{"formula": "monoclinic CuTlPO4", "sg": "#15", "xc": "r2SCAN meta-GGA", "average on-site force constant of Tl [N/m]": 39, "average on-site force constant of Cu [N/m]": 236, "average on-site force constant of P [N/m]": 936, "average on-site force constant of O [N/m]": 324}
{"formula": "Bi3AsTe6", "sg": "R3m", "xc": "r2SCAN + spin-orbit coupling", "remark": "The undoped crystal's own electrons and holes change the coefficient by 10 μV/K or more up to 10¹⁹ per cm³ at 300 K, up to 10²⁰ at 600 K and up to 10²⁰ at 900 K, and the second set's often at heavier doping and lower temperature too. Those values, of which some even have their sign reversed, hang on the gap, and on giving electrons and holes the same relaxation time. r2SCAN usually makes a gap too narrow. HSE06 gives these bands a gap of 0.07 eV", "intrinsic charge-carrier density (n_i, 300 K) [cm^-3]": 2.6e+18, "intrinsic charge-carrier density (n_i, 600 K) [cm^-3]": 1.5e+19, "intrinsic charge-carrier density (n_i, 900 K) [cm^-3]": 4.2e+19}
{"formula": "CrNbS5", "sg": "P21/m", "case": "at 600 K", "xc": "r2SCAN+rVV10", "median velocity of phonons carrying heat along the best-conducting direction [km/s]": 2.3, "median τ_ph (heat carriers, highest-κ direction) [ps]": 5.4}
{"formula": "Ba3In2O5F2", "sg": "I4/mmm", "case": "electrons", "xc": "HSE06 + spin-orbit coupling", "Seebeck coefficient S at T = 900 K and doping concentration 1e+18 cm⁻³ [μV/K]": -523, "Seebeck coefficient S at T = 900 K and doping concentration 1e+19 cm⁻³ [μV/K]": -326, "Seebeck coefficient S at T = 900 K and doping concentration 1e+20 cm⁻³ [μV/K]": -143}
{"formula": "tetragonal CrGaCoO4", "sg": "#91", "xc": "r2SCAN+U and HSE06", "elastic stiffness C11 [GPa]": 318, "elastic stiffness C12 [GPa]": 108, "elastic stiffness C13 [GPa]": 159, "elastic stiffness C33 [GPa]": 267, "elastic stiffness C44 [GPa]": 106, "elastic stiffness C66 [GPa]": 53.9}
{"formula": "triclinic AgCrP2O8", "sg": "#2", "xc": "r2SCAN+U", "Ag root mean square displacement (1D RMSD) at 298 K [Å]": 0.108, "Cr root mean square displacement (1D RMSD) at 298 K [Å]": 0.068, "P root mean square displacement (1D RMSD) at 298 K [Å]": 0.070, "O root mean square displacement (1D RMSD) at 298 K [Å]": 0.094}
{"formula": "monoclinic sodium hydrazinidoborane", "sg": "#14", "case": "electrons in the conduction band", "xc": "r2SCAN + spin-orbit coupling", "maximum power factor divided by relaxation time at 300 K [×10¹⁰ W/(m K² s)]": 9.7, "maximum power factor divided by relaxation time at 600 K [×10¹⁰ W/(m K² s)]": 22, "maximum power factor divided by relaxation time at 900 K [×10¹⁰ W/(m K² s)]": 31}
{"formula": "monoclinic zinc diazide", "sg": "#5", "xc": "r2SCAN meta-GGA", "remark": "signs depend on the cell's orientation", "electro-optic coefficient r22 [pm/V]": -2.08, "electro-optic coefficient r43 [pm/V]": -1.14, "electro-optic coefficient r52 [pm/V]": -0.94, "electro-optic coefficient r12 [pm/V]": 0.85, "electro-optic coefficient r63 [pm/V]": -0.65, "electro-optic coefficient r41 [pm/V]": -0.58}
{"formula": "ScIn2CrO6", "sg": "R3", "case": "at 300 K", "xc": "r2SCAN+U", "100 × F_cubic/F_harmonic at classical thermal displacements": 15, "percent of heat-carrying phonon scattering due to four-phonon processes": 4, "coherence contribution to lattice thermal conductivity in percent": 2}
{"formula": "orthorhombic IrSbS", "sg": "#29", "case": "calculated at 600 K", "xc": "r2SCAN meta-GGA", "median mean free path Λ of thermal energy carriers [nm]": 53, "median velocity of the phonons responsible for heat conduction [km/s]": 2.7, "median lifetime of heat-carrying phonons [ps]": 20}
{"formula": "rhombohedral lead(II) zirconate", "sg": "#148", "case": "p-type carriers", "xc": "HSE06 + spin-orbit coupling", "maximum power factor divided by relaxation time at 300 K [×10¹⁰ W/(m K² s)]": 4.2, "maximum power factor divided by relaxation time at 600 K [×10¹⁰ W/(m K² s)]": 12, "maximum power factor divided by relaxation time at 900 K [×10¹⁰ W/(m K² s)]": 21}
{"formula": "monoclinic MgSrGe2O6", "sg": "#15", "case": "electrons in the conduction band", "xc": "HSE06 + spin-orbit coupling", "Seebeck coefficient S at T = 600 K and doping concentration 1e+18 cm⁻³ [μV/K]": -463, "Seebeck coefficient S at T = 600 K and doping concentration 1e+19 cm⁻³ [μV/K]": -269, "Seebeck coefficient S at T = 600 K and doping concentration 1e+20 cm⁻³ [μV/K]": -103}